Calculated properties

gas-phase reaction VCl3(NiPr2) → VCl3 + NiPr2
functional: PBE0-D3(BJ)
r(V-N), leaving ligand, reactant geometry: 1.781 angstrom
cumulative Wiberg-Mayer bond order of the leaving ligand to the remaining fragment: 1.26
relaxed force constant of the dissociating bond: 377 N/m
sum of Bader atomic charges over the leaving ligand in the reactant: -0.17 e
vertical electronic dissociation energy (unrelaxed fragments): 320 kJ mol⁻¹

gas-phase reaction V(NtBu)(NMe2)3 → V(NtBu)(NMe2)2 + NMe2
functional: PBE0-D3(BJ)
r(V-N), leaving ligand, reactant geometry: 1.873 angstrom
cumulative Wiberg-Mayer bond order of the leaving ligand to the remaining fragment: 0.84
relaxed force constant of the dissociating bond: 310 N/m
sum of Bader atomic charges over the leaving ligand in the reactant: -0.49 e
vertical electronic dissociation energy (unrelaxed fragments): 325 kJ mol⁻¹